Simulation summary

compound & space group & system & method & remark & result \\
\hline
SnTe₃ & P4/mmm, tetragonal & (110) surface plane, 12.6 Å thin film & DFT-r2SCAN & doubtful & work function φ 4.53 eV \\
Pt₃Ag₅ & Cmmm, orthorhombic & - & DFT-PBEsol & - & enthalpy of formation 0.04 eV atom⁻¹ \\
LaRu₂Sb₂ & P4/nmm, tetragonal & neutral vacant La site, 30-atom cell, μi = μi(pure element) & optB88-vdW & doubtful: it includes the strain energy of another functional's geometry & formation energy 4.32 eV \\
NbGeAs & P4/nmm, tetragonal & (100) surface plane, 7.1 Å thin film & PET-OMat-S (machine-learned potential) & - & specific surface energy 1.46 J/m^2 \\
Cs₂SrSn₂Se₄ & C2/m, monoclinic & - & r2SCAN+D3(BJ)-ATM & - & electron effective mass m* 0.36 m_0 \\
SrAuBi & P6̄m2, hexagonal & (112̄0) surface plane, 14.3 Å thin film & DFT-PBEsol & - & density of states N(E) averaged over approximately EF ± 0.2 eV 0.349 states/eV per atom \\
LaNi₄Zn₂ & I4/mmm, tetragonal & - & MACE-MPA-0 (machine-learned potential) & without LO-TO splitting & highest-frequency Γ mode without LO–TO splitting 242 cm-1 \\
Ba₃Ga₂ & P4/mbm, tetragonal & - & r2SCAN+SOC & - & density of states N(E) averaged over approximately EF ± 0.4 eV 1.120 states/eV per atom \\
InAl₃PAs₃ & P3m1, trigonal & substitutional N on the P site (next to 3 Al and 1 In), 1 in every 6 substituted & DFT-PBEsol & - & ΔE_sub 0.79 eV \\
Mg₃BN₃ & P4/mmm, tetragonal & substitutional Pt on the B site, 1 in every 8 substituted & DFT-r2SCAN & - & computed widest DOS gap near the Fermi level EF 1.131 eV; computed occupied-unoccupied gap 0.000 eV \\
InBP₂ & R3m, rhombohedral & substitutional S on the P site (next to 3 B), x_S = 25% & DFT-r2SCAN & - & lattice parameter along the a axis 3.869 Å; lattice constant c 36.46 Å; relative change in mean atomic volume 7.886 % \\
NiAl₅ & P4/mmm, tetragonal & (110) surface plane, 7.9 Å thin film & DFT-HSE06 & - & computed band gap 0.00 eV \\
TiVRhGa & F4̄3m, cubic & - & DFT-r2SCAN & - & lattice parameter along the a axis 6.132 Å \\
LaYAgCu & P4mm, tetragonal & - & DFT-PBEsol & - & density of states N(E) averaged over approximately EF ± 0.2 eV 0.896 states/eV per atom; isotropic shear modulus μ (Hill approximation) 21.98 GPa; VRH Young's modulus 59.41 GPa; elastic stiffness c11 82.19 GPa; elastic stiffness c12 56.78 GPa; elastic stiffness c13 57.29 GPa \\
GaS & R3̄m, rhombohedral & substitutional Cr on the S site, x_Cr = 25% & rVV10 & doubtful & net spin magnetic moment per cell 0.250 μ_B; max. atomic spin moment ms 0.228 μ_B \\
ThNiPb & F4̄3m, cubic & (110) surface plane, 7.0 Å thin film & HSEsol+SOC & - & computed band gap 0.00 eV \\